DFT results

At the HSE06 level, C1 Fe1 K1 O7 P1 (P21, monoclinic) shows a largest magnitude of the magnetisation integrated over one Fe-centred atomic sphere of 3.87 μ_B and a largest magnitude of the magnetisation integrated over one O-centred atomic sphere of 0.17 μ_B.
According to r²SCAN+rVV10, As4 Ba3 Ca3 P2 (P-62m, hexagonal) has a m_e* of 0.39 m_0.